Simulation summary

When RhCuAl4 (space group I422) is calculated with DFT (PBEsol), the lowest Γ-point phonon frequency excluding acoustic modes (imaginary reported as negative) is 143.2 cm-1, the 300 K lattice-scattering resistivity in the basal plane is 13.64 μΩ-cm, the 300 K lattice-scattering resistivity along c is 22.89 μΩ-cm, the λ is 0.566 and the electronic mean free path at T = 300 K is 7.019 nm.

We ran DFT (PBE) on Au2AgIn (space group P3m1) (remark: doubtful: it includes the strain energy of another functional's geometry) and found that its formation energy per atom is 0.04 eV per atom.